Within r2SCAN+D3(BJ), C2H6Se6 (P2_1/c) is found to have a minimum first-shell coordination distance d_min of C of 1.450 angstrom and a distance from C to its farthest first-shell neighbor of 1.450 angstrom.

Within DFT (LDA), Ta4ReTe10 (Cm) (+2% biaxial strain in the (001) plane) is found to have a DOS within ~0.4 eV of EF of 0.545 states/eV per atom.

K2AgAuS2 (Ama2) was studied in DFT-PBEsol, where its enthalpy of formation equals -0.65 eV/atom.

AgAl2S4 (P-42m) was studied in rMS-RPBEl, where its V/N equals 22.8 Å^3/atom.

Within DFT-PBEsol, Pt4Si5 (I4/mmm) is found to have a DOS within ~0.2 eV of EF of 0.499 states/eV per atom.

LaSc3S6 (Imm2) was studied in DFT-r2SCAN, where its V/N equals 22.4 Å^3/atom.

Ta2Re4Mo (C2/m) was studied in r2SCAN-L, where its enthalpy of formation equals -0.12 eV/atom.

Within HSE06+BSE, AgAlSe2O8 (C2/m) (P = 6 GPa) is found to have an Eb^exc of the direct-exciton ground state of 0.748 eV and a real part of the complex refractive index at 589 nm with excitonic effects of 1.855.